* ZrSrAs2 (R-3m): PET-MAD-S 1.6 (machine-learned potential) frequency of the lowest Γ-point optical mode (negative values denote imaginary frequencies) 106.9 cm^-1
* WSnO5 (Pmm2): CHGNet 0.3.0 (machine-learned potential) frequency of the lowest Γ-point optical mode (negative values denote imaginary frequencies) -143.5 cm^-1
* Pt2Co2SiSn3 (Pm): PET-OMat-S (machine-learned potential) frequency of the lowest Γ-point optical mode (negative values denote imaginary frequencies) 46.54 cm^-1
* ZrAg2BaTe4 (Cmm2): SevenNet-l3i5 (machine-learned potential) frequency of the lowest Γ-point optical mode (negative values denote imaginary frequencies) -38.57 cm^-1
* Sn4Au2HfCa (P4/mmm): PET-OMAD-S (machine-learned potential) frequency of the lowest Γ-point optical mode (negative values denote imaginary frequencies) 45.92 cm^-1
* LiSbO2 (P4mm): vdW-DF-cx (remark: doubtful: it relaxed to a cell whose proportions differ from the given one's by over 8%) frequency of the lowest Γ-point optical mode (negative values denote imaginary frequencies) 233.8 cm^-1
* Hf2SnGeO8 (Immm), -2.4% uniaxial strain along [100]: DFT (PBEsol) frequency of the lowest Γ-point optical mode (negative values denote imaginary frequencies) 59.18 cm^-1, mean electronic dielectric constant ε∞ 4.551, zero-frequency electronic refractive index (directional average) 2.133
* Ga8CuSc2 (P4/mmm): PET-OMat-S (machine-learned potential) frequency of the lowest Γ-point optical mode (negative values denote imaginary frequencies) 64.88 cm^-1
* AsBiO4 (Cmcm): DFT (PBE) frequency of the lowest Γ-point optical mode (negative values denote imaginary frequencies) -101.9 cm^-1, mean electronic dielectric constant ε∞ 4.518, zero-frequency electronic refractive index (directional average) 2.126 [measured: AsBiO4 (tetrarooseveltite, scheelite type, I41/a): refractive index = 2.2 (at 589 nm, mean index)]
* Au3Mg (P6_3/mmc): DFT (PBEsol) frequency of the lowest Γ-point optical mode (negative values denote imaginary frequencies) 58.37 cm^-1
* wurtzite indium monoantimonide (P6_3mc), (10-10) biaxial strain, ε = -1%: PET-MAD-S 1.6 (machine-learned potential) frequency of the lowest Γ-point optical mode (negative values denote imaginary frequencies) 33.98 cm^-1
* ZrSSe (P3m1), under uniaxial strain of +2.4% in the [11-20] direction: GFN1-xTB (tight binding) (remark: doubtful: it relaxed to a cell whose proportions differ from the given one's by over 8%) frequency of the lowest Γ-point optical mode (negative values denote imaginary frequencies) 116.3 cm^-1